Computed values

[r2SCAN + T-matrix and Boltzmann transport] indium gallium zinc oxide [R3m], substitutional vanadium impurity at the Zn site, ordered host, defect charge +3, defect density 1E20/cm³, carrier scattering of phonons omitted, direction-averaged (remark: this method missed its lab check on dopants that give free carriers; the defect's scattering is probably a little low; the real, disordered material conducts heat much less well; probably a little high, from the phonon mesh): reduction of the lattice thermal conductivity at 300 K = 31 %, added thermal resistivity at 300 K = 18 m K/kW
[B2GP-PLYP-D3(BJ)//ωB97X-D3(BJ)] the gas-phase ion-pair formation e⁻ + MoCp2Me2 → MoCp2Me⁺ + CH3⁻ + e⁻ (remark: not checked against measurements; a ground state's spin is unsure): thermochemical threshold energy at 0 K = 7.92 eV
[r2SCAN] cobalt disilicide [Fm-3m], C1 (fluorite) structure, fully relaxed tensile deformation in the [111] direction (remark: the structure may change to another form before the highest stress; past the first instability in r2SCAN): transverse strain (perpendicular to the load and to [1-10], at 25% tensile strain) = -5.4 %, transverse strain (perpendicular to the load and to [1-10], at 27.5% tensile strain) = -5.8 %, transverse strain (perpendicular to the load and to [1-10], at 30% tensile strain) = -6.2 %, transverse strain (perpendicular to the load and to [1-10], at 32.5% tensile strain) = -6.6 %, transverse strain (perpendicular to the load and to [1-10], at 35% tensile strain) = -7.1 %, transverse strain (perpendicular to the load and to [1-10], at 37.5% tensile strain) = -7.9 %
[rev-vdW-DF2//r2SCAN+rVV10] OH-terminated α-cristobalite SiO2(101), 4.9 single SiOH/nm², reaction O-H* + HfCp2Cl2 → O-Hf(C5H5)2Cl* + HCl (first ligand exchange), slab model with a 1.63 nm² lateral cell (remark: not checked against measurements): adsorption energy before reaction (negative if bound) = -0.79 eV, reaction energy (from the separated reactants to the separated products) = -0.17 eV, reaction energy (from the separated reactants to the separated products, at the best site found) = -0.42 eV, reaction energy (from the separated reactants to the adsorbed products, before desorption) = -0.65 eV, desorption energy of the gaseous product = 0.48 eV
[rev-vdW-DF2] solid C8H18Si2 (SMILES C[Si](C)(C)C#C[Si](C)(C)C), molecular solid crystallizing in P21/c, primitive cell containing 2 formula units (remark: this method missed its lab check on differences between like compounds; melting and decomposition are ignored; a very soft mode may overstate the entropy and pressure; this functional's sublimation energies depend on the pseudopotentials): log10 of the vapor pressure in Pa (-25 °C) = -0.2, log10 of the vapor pressure in Pa (25 °C) = 2.6, log10 of the vapor pressure in Pa (75 °C) = 4.5, sublimation temperature at a vapor pressure of 1 Torr = 289 K
[r2SCAN] amorphous oxide with a metal composition of In:Ga:Zn = 3:1:1, In atom (with a share of the trapped electrons; neighbours O at 2.16, 2.22, 2.25, 2.32 and 2.33 Å; nearest metal In at 2.88 Å; 1.8 Å from the defect) at an O vacancy (charge 0; the missing O was bonded to 3 In; nearest metals In at 1.7 Å, In at 1.8 Å, In at 2.2 Å, In at 3.2 Å and Ga at 3.6 Å) (remark: such values missed their lab check, which had only other elements; a learned potential made the glass): quadrupole coupling C_Q of ¹¹⁵In = 175 MHz, field-gradient asymmetry η = 0.81
[r2SCAN+rVV10] M-phase (P21/c) ZrO2 (010) film with 7 layers of metal ions and vacuum on both sides, clean surface (remark: not checked against measurements): spacing between cation layers 1 and 2 (counted from the surface, mean of both faces) = 2.409 Å, spacing between cation layers 2 and 3 (counted from the surface, mean of both faces) = 2.655 Å, spacing between cation layers 3 and 4 (counted from the surface, mean of both faces) = 2.607 Å
[rev-vdW-DF2] elementary step Ti(CH3)2(ads) + H(ads) → Ti(CH3)(ads) + CH4(ads) on C54-TiSi2(111) with Si termination (remark: this method puts whole depositions too far uphill): reaction energy (each species adsorbed separately) = -0.53 eV
[PBEsol ΔSCF on r2SCAN+rVV10 geometries] hydroxylated m-HfO2(-111) with terminal and bridging OH coverages of 2.3 and 2.3 nm⁻², Cl atom (bonded to Hf of the surface) of reacted HCl (split into Cl (on Hf) and H (on O)), surface coverage 0.76 nm⁻² (remark: its lab check passed, but had no case like this; other products may be lower): core-level Cl 2p3/2 binding energy (from the vacuum level of the adsorbate-free surface, calibrated to one measured line) = 202.94 eV
[HSE06] cristobalite-like GeSe2 [I-42d], Sn on Se's site: distance from the Sn atom to its nearest neighbour, Se (charge +2) = 2.78 Å, displacement of the Sn atom from the lattice site (charge +2) = 1.77 Å, distance from the Sn atom to its nearest neighbour, Ge (charge 0) = 2.74 Å, displacement of the Sn atom from the lattice site (charge 0) = 1.06 Å, distance from the Sn atom to its nearest neighbour, Se (charge -2) = 2.70 Å, displacement of the Sn atom from the lattice site (charge -2) = 0.94 Å
[B2GP-PLYP-D3(BJ)//ωB97X-D3(BJ)] e + Si2F6 → F + SiF3SiF2+ + 2e (dissociative ionization, gas phase), parent molecule: hexafluorodisilane (remark: not checked against measurements): thermochemical threshold energy at 0 K = 14.99 eV
[rev-vdW-DF2 on r2SCAN+rVV10 geometries] hydrogen-free a-SiOC containing 9 at.% carbon (Si42C10O64 cell), reaction Si-O + HF → Si-F + H-O of one molecule with one Si-O bond, reaction at the bond whose TS lies lowest of those examined (remark: barely checked against measurements; the glass is a bond-switching model; probably about 0.2 eV too low, to judge by coupled cluster on molecules): activation barrier (from the molecule's lowest state beside the bond) = 0.41 eV
[RPBE on rescaled r2SCAN geometries] an extra H atom in amorphous TiSi, mean over cells, most stable site half filled in equilibrium with ideal H2 gas (remark: not checked against measurements; a learned potential made the glass): log10 of the gas pressure in bar (25 °C) = -2.0, log10 of the gas pressure in bar (100 °C) = -0.2, log10 of the gas pressure in bar (400 °C) = 3.1
[PW6B95-D3(BJ)//ωB97X-D3(BJ)] the gas-phase oxidative addition PtCl2(CO) + HI → PtHCl2I(CO) (remark: the same calculation in ωB97M-V missed its lab check on transition metals' reaction enthalpies; a species has a lower, rearranged form): reaction enthalpy at 298 K = -33.8 kJ/mol
[PBEsol on HSE06 geometries] diamond cubic silicon, vanadium in an interstitial position, charge +1, spin 2, about D2d symmetry, nucleus: Si with 4 Si at 2.35 to 2.36 Å, 4.52 Å from the atom with the most spin, mean of 8 alike (remark: the ground state is unsure; not a gapped ground state in this method): net spin on the atom (in its Voronoi cell) = 0.010 electrons
[RPBE on r2SCAN geometries] iridium [Fm-3m], Li substituting for Ir at the unstable stacking fault for 1/6[11-2] slip on (111) (remark: not checked against measurements): segregation energy (on the site nearest the fault plane, negative if bound) = -0.118 eV